spinel In₂ZnO₄ / HSEsol / computed energy band gap 2.84 eV
Ga₂SeS [R3m], two-dimensional crystal, 4 ML / HSE06@PBE / computed minimum direct band gap 1.873 eV
SnZrS₄ [P3m1], aluminum incorporated on the tin sublattice (Al_{Sn}), 1 out of 4 / HSE06 / computed largest gap near EF 1.347 eV / computed HOMO-LUMO gap 0.000 eV
MoSiC₂ [P3m1], neutral molybdenum vacancy (V_{Mo}) (site 1 of 2), 32-atom supercell, elemental reference states / PBE (remark: doubtful: the cell isn't fully relaxed) / formation enthalpy 3.37 eV
CoSr₂H₆(111) surface [Fm3̄m], 12.9 Å thick film / PBE / slab thickness between the outermost nuclei 10.60 Å / shortest interatomic distance 1.606 Å
Zn₂SeS [P4̄m2] / PBE / density 4.596 g/cc / mean nearest-neighbour (NN) spacing 2.400 Å / average nearest-neighbor distance around S (CN = 4) 2.379 Å / average nearest-neighbor distance around Se (CN = 4) 2.464 Å
WNbTe₄ [P6̄m2], neutral interstitial niobium (Nbᵢ), 24 atoms per supercell / LDA / DOS within ~0.4 eV of EF 0.477 states/eV per atom
Al₃Cu [P3̄m1] / SevenNet-0 (machine-learned potential) (remark: doubtful: it relaxed to a cell whose proportions differ from the given one's by over 8%) / formation energy per atom -0.06 eV/atom
In₃NPAs [P3m1], tellurium incorporated on the arsenic sublattice (Te_{As}), 1 out of 9 / LDA / DOS within ~0.4 eV of EF 0.110 states/eV per atom
MoWB₂ [I4̄m2] / MACE-MPA-0 (machine-learned potential) / bulk modulus B0 417 GPa
Y2Pd2Pb [P4/mbm], (100) surface, 7.7 Å film / PBEsol (remark: doubtful) / DOS within ~0.2 eV of EF 0.674 states/eV per atom
SnBa₂O₄ [Pbam] / mBJ / computed largest gap near EF 3.855 eV / computed HOMO-LUMO gap 3.855 eV